Simulation summary

crystal; case; functional; remark; log10 of the attempt frequency for reaction from the adsorbed state in s⁻¹ at 250 °C; log10 k_fwd (k_fwd in s⁻¹, adsorbed reactant) at 250 °C
bare W(110) slab; "reaction [C4H9S]* + SiH2(NEt2)2 → NEt2* + [C4H9S]SiH2(NEt2) (SiH2(NEt2)2 = bis(diethylamino)silane) at a full inhibitor layer of butanethiol (bound by BuSH → C4H9S* + ½ H2; 6.1 per nm²), less one molecule per cell,, A = 1.48 nm², P = 10 Pa"; transition-state theory on r²SCAN+rVV10; "not checked against measurements; from a constrained structure, not a true saddle; the reference layer relaxed to a lower form; with estimated vibrations"; 11.5; -30.4
bare Ru(0001); "reaction [C4H7O]* + HfCp2Me2 → Me* + [C4H7O]Hf(C5H5)2Me* (HfCp2Me2 = bis(cyclopentadienyl)dimethylhafnium) at a full inhibitor layer of butanal (bound by butanal → C4H7O* + ½ H2; 3.8 per nm²), less one molecule per cell,, 1.57 nm² cell, gas at 10 Pa"; transition-state theory on r²SCAN+rVV10; "not checked against measurements; from a constrained structure, not a true saddle; with estimated vibrations"; 10.6; 10.3
amorphous HfO2 with 6.7 OH per nm², carrying the product of Mo(cht)(CO)3 → Mo(cht)(CO)2* + CO; reaction Mo(cht)(CO)2* + H2 → Mo(cht)(CO)(H2)* + CO (with further changes of bonds), 1.19 nm² cell, gas at 10 Pa; transition-state theory on r²SCAN+rVV10; "not checked against measurements; a higher saddle may lie on the way; a lower path may exist; one patch of a glass that a learned potential made; the precursor's own reaction is doubtful; the reference surface relaxed to a lower form; the surface rearranged as it relaxed; with estimated vibrations"; 11.4; -14.3
bare Cu(111) slab; "reaction HfCp(OMe)3 → Hf(C5H5)(OMe)2* + OMe* (HfCp(OMe)3 = (cyclopentadienyl)trimethoxohafnium) at a full inhibitor layer of aniline (bound by aniline → C6H6N* + ½ H2; 5.4 per nm²), less one molecule per cell,, A = 1.48 nm², P = 10 Pa"; transition-state theory on r²SCAN+rVV10; "not checked against measurements; a structure isn't fully relaxed; from a constrained structure, not a true saddle; with estimated vibrations"; 10.5; -16.4
clean TiN(100); "reaction Ru(cymene)(chd) → Ru(cymene)* + chd* (Ru(cymene)(chd) = (1,3-cyclohexadiene)(p-cymene)ruthenium) at a full inhibitor layer of acetylacetone (enol) (bound by Hacac → C5H7O2* + ½ H2; 3.4 per nm²), A = 1.78 nm², P = 10 Pa"; transition-state theory on r²SCAN+rVV10; "not checked against measurements; a surface atom is drawn up, over an unknown barrier; from a constrained structure, not a true saddle; its electronic state is in doubt; with estimated vibrations"; 12.6; -55.1